| Crystal | Space group | Functional | Lowest optical-branch frequency at the BZ center (negative for an imaginary mode) [cm^-1] |
|---|---|---|---|
| ScAgF4 | #166 | PET-MAD-S 1.6+D3(BJ) (machine-learned potential) | 93.75 |
| Ba2ZrNbO6 | #123 | MACE-MPA-0 (machine-learned potential) | 74.11 |